1. Rb2BiNpO6 (space group Fm-3m): r2SCAN shifted to the HSE06 gap refractive index at long wavelengths 2.31, electronic permittivity 5.34, refractive index at 589 nm 2.46, onset of direct absorption at 1 per μm 3.20 eV, calculated onset above band gap 0.93 eV, onset of direct absorption at 10 per μm 3.84 eV
2. Ag2OsCl6 (space group R-3): r2SCAN+rVV10 shifted to the HSE06 gap refractive index at long wavelengths 2.44, electronic permittivity 5.97, refractive index at 589 nm 2.17, birefringence at long wavelengths 0.310, birefringence at 589 nm 0.723, onset of direct absorption at 1 per μm 1.48 eV
3. PbCa3Po4 (space group Pmmm): r2SCAN+rVV10 shifted to the HSE06 gap refractive index at long wavelengths 3.13, electronic permittivity 9.82, refractive index at 589 nm 3.87, birefringence at long wavelengths 0.369, birefringence at 589 nm 1.098, onset of direct absorption at 1 per μm 1.68 eV
4. iron phosphate (space group Pna2_1): r2SCAN+U shifted to the HSE06 gap refractive index at long wavelengths 1.63, electronic permittivity 2.67, refractive index at 589 nm 1.67, birefringence at long wavelengths 0.010, birefringence at 589 nm 0.011, Abbe number 23; vs lab value: FePO4 (heterosite, Pnma): refractive index = 1.91 (at 589 nm, greatest principal value, natural mineral, may contain Mn)
5. chromium oxyhydroxide (space group R3m): r2SCAN+U+rVV10 shifted to the HSE06 gap refractive index at long wavelengths 1.97, electronic permittivity 3.88, refractive index at 589 nm 2.01, birefringence at long wavelengths 0.053, birefringence at 589 nm 0.061, Abbe number 37; vs lab value: CrO(OH) (R-3m): refractive index = 1.975 (at 589 nm, least principal value)
6. Na3NpSb2Se6 (space group C2/m): r2SCAN+rVV10 shifted to the HSE06 gap refractive index at long wavelengths 2.91, electronic permittivity 8.45, refractive index at 589 nm 3.31, birefringence at long wavelengths 0.257, birefringence at 589 nm 0.398, onset of direct absorption at 1 per μm 2.34 eV
7. CoTlCsBr4 (space group P2_1/m): r2SCAN+U+rVV10 shifted to the HSE06 gap refractive index at long wavelengths 1.89, electronic permittivity 3.58, refractive index at 589 nm 1.95, birefringence at long wavelengths 0.044, birefringence at 589 nm 0.048, Abbe number 23
8. C10H15Cl2N3Zn (space group P-1): r2SCAN+rVV10 shifted to the HSE06 gap refractive index at long wavelengths 1.72, electronic permittivity 2.96, refractive index at 589 nm 1.76, birefringence at long wavelengths 0.234, birefringence at 589 nm 0.270, Abbe number 26
9. AgYSrCl6 (space group P-31c): r2SCAN+rVV10 shifted to the HSE06 gap refractive index at long wavelengths 1.74, electronic permittivity 3.03, refractive index at 589 nm 1.77, birefringence at long wavelengths 0.013, birefringence at 589 nm 0.014, Abbe number 41
10. PbCa3Te4 (space group Pmmm): r2SCAN+rVV10 shifted to the HSE06 gap refractive index at long wavelengths 2.86, electronic permittivity 8.20, refractive index at 589 nm 3.60, birefringence at long wavelengths 0.262, birefringence at 589 nm 1.325, onset of direct absorption at 1 per μm 2.14 eV
11. defect chalcopyrite In2HgTe4 (space group I-4): r2SCAN shifted to the HSE06 gap+SOC refractive index at long wavelengths 3.10, electronic permittivity 9.63, refractive index at 589 nm 3.97, birefringence at long wavelengths 0.031, birefringence at 589 nm 0.087, onset of direct absorption at 1 per μm 1.21 eV; vs lab value: In2HgTe4 (defect stannite, I-42m): electronic permittivity = 8.57 (single crystal, in the basal plane, 300 K, infrared reflectivity)
12. AuLaBaTeS2 (space group Cmcm): r2SCAN+rVV10 shifted to the HSE06 gap refractive index at long wavelengths 2.61, electronic permittivity 6.81, refractive index at 589 nm 2.88, birefringence at long wavelengths 0.080, birefringence at 589 nm 0.135, onset of direct absorption at 1 per μm 2.36 eV